{"formula": "NaLi2VO3", "sg": "P42/mnm", "xc": "PBE+U", "V/N [Å3/atom]": 12}